crystal	space group	case	theory	result	experiment
cubic indium(II) sulfide (InS)	No. 225	-	r2SCAN	a-axis lattice constant 5.639 Å; density 5.439 g/cm³; average nearest-neighbor distance 2.820 Å; average distance from S to its 6 nearest neighbors 2.820 Å	InS (Pnnm): density = 5.18 g/cm³
rhombohedral scandium indium aluminum oxide ScInAl₂O₆	No. 146	-	PBEsol	a-axis lattice constant 5.120 Å; lattice constant c 13.57 Å	-
BiSbSe3	R3m	-	PBE+D3(BJ)	a-axis lattice constant 4.081 Å; lattice constant c 28.20 Å; density 6.953 g/cm³; average nearest-neighbor distance 2.862 Å; average spacing between neighboring layers 9.399 Å	-
cubic NiCu₂ intermetallic	No. 225	manganese at the nickel position (Mn(Ni)), sublattice concentration 1/8	r2SCAN	a-axis lattice constant 5.449 Å; average nearest-neighbor distance at the 8-coordinate dopant site 2.466 Å; lattice volume change on a per-atom basis 2.162 %	-
rock salt rubidium chloride	-	-	PBEsol	a-axis lattice constant 6.540 Å; density 2.871 g/cm³; average nearest-neighbor distance 3.270 Å; average distance from Cl to its 6 nearest neighbors 3.270 Å	a = 6.59 Å (293 K, X-ray back-reflection), density = 2.76 g/cm³ (NaCl type)
B1 scandium(III) nitride	-	sulfur at the nitrogen position (S(N)), x_S = 12.5%	PBE	a-axis lattice constant 4.603 Å; average nearest-neighbor distance at the 6-coordinate dopant site 2.411 Å; lattice volume change on a per-atom basis 6.204 %	-
orthorhombic LaAu intermetallic	No. 63	yttrium at the lanthanum position (Y(La)), sublattice concentration 1/12	r2SCAN	a-axis lattice constant 3.972 Å; unit-cell parameter b 11.47 Å; lattice constant c 4.795 Å; average nearest-neighbor distance at the 7-coordinate dopant site 3.124 Å; lattice volume change on a per-atom basis -1.205 %	-
matlockite-type BaFI	No. 129	-	PBEsol	a-axis lattice constant 4.615 Å; lattice constant c 7.903 Å	a = 4.66 Å (PbFCl type)